First-principles data

amorphous SiO2 with 4.1 OH per nm², band of the rock of CH3 bonded to N (mixed with the umbrella of CH3 bonded to Si; the highest in wavenumber of 4 such; one mode per cell) at the reacting site before the step O-H* + O-SiMe2(NMe2)* → (O)2SiMe2* + HNMe2 (earlier: SiMe2(NMe2)2 binds at O-H and loses NMe2 as HNMe2), 1.5 nm² cell | rev-vdW-DF2 (remark: not checked against measurements; one small patch, and a learned potential made the glass) | out-of-plane IR intensity per cell: 2.5 km/mol
hydroxylated monoclinic HfO2(001), with 7.6 bridging OH per nm², band of the O-H stretch of OH bonded to two Hf (one mode per cell) at the reacting site after the step O-H* + HfCl4 → O-HfCl3* + HCl, 1.1 nm² cell | r2SCAN+rVV10 (remark: not checked against measurements; the product may have lower forms) | out-of-plane IR intensity per cell: 29 km/mol
β-Si3N4(0001) (NH2: 6.0 nm⁻², NH: 6.0 nm⁻²), band of the antisymmetric N-H stretch of weakly hydrogen-bonded NH2 bonded to Si (3 modes per cell) at the reacting site before the step N-H* + Hf(OMe)4 → N-Hf(OMe)3* + MeOH, cell area 1.5 nm² | rev-vdW-DF2 (remark: not checked against measurements) | out-of-plane IR intensity per cell: 11 km/mol
clean alpha-Al2O3 (0001), band of the skeletal bend at Al bonded to six O (mixed with the Hf-O stretch of O bonded to three Al and Hf; antisymmetric Al-O stretch of O bonded to three Al and Hf; one mode per cell) at the reacting site after the step HfCl4 → HfCl3* + Cl*, cell area 1.4 nm² | rev-vdW-DF2 (remark: not checked against measurements; the product may have lower forms) | out-of-plane IR intensity per cell: 66 km/mol
Si(100)-(2×1):H,OH (one of each per dimer, OH at the same end of every dimer in a row), band of the O-H stretch of hydrogen-bonded OH bonded to Si (one mode per cell) at the reacting site after the step O-H* + Hf(NEtMe)4 → O-Hf(NEtMe)3* + HNEtMe, cell area 1.2 nm² | rev-vdW-DF2 (remark: not checked against measurements; the product may have lower forms) | out-of-plane IR intensity per cell: 290 km/mol
Ge(100)-(2×1):H,OH (one of each per dimer, OH at the same end of every dimer in a row), band of the O-H stretch of hydrogen-bonded OH bonded to Ge (one mode per cell) at the reacting site after the step O-H* + Hf(NMe2)4 → O-Hf(NMe2)3* + HNMe2, cell area 1.3 nm² | DFT-PBEsol (remark: not checked against measurements; the product may have lower forms) | out-of-plane IR intensity per cell: 320 km/mol
pristine Ru(0001), band of the umbrella of CH3 bonded to N (mixed with the antisymmetric deformation of CH3 bonded to N; 7 modes per cell) at the reacting site after the step Hf(NMe2)4 → Hf(NMe2)3* + NMe2*, cell area 1.0 nm² | DFT-PBEsol (remark: not checked against measurements; the product may have lower forms) | out-of-plane IR intensity per cell: 4.3 km/mol
clean Si0.25Ge0.75(001)-2×1, band of the Si-Si stretch of SiH2 bonded to two Si (mixed with the Si-Si stretch of SiH3 bonded to Si; motion of the slab's own bonds; one mode per cell) at the reacting site after the step Si2H6(g) → Si2H5* + H* (at the two atoms of one dimer (bare Si and bare Si)), cell area 2.5 nm² | r2SCAN+rVV10 (remark: not checked against measurements; this method's intensities are noisy on Si and Ge, and weak ones by twofold or more; the product may have lower forms) | out-of-plane IR intensity per cell: 0.6 km/mol
(NH2 + H)/AlN(10-10) at full coverage (one NH2 atop each surface Al, one H atop each surface N), band of the bend of NH bonded to three Al (the 2nd highest in wavenumber of 3 such; one mode per cell) at the reacting site after the step N-H* + HfCl4 → N-HfCl3* + HCl, cell area 0.9 nm² | HSE06-D3(BJ) (remark: not checked against measurements; the product may have lower forms) | out-of-plane IR intensity per cell: 11 km/mol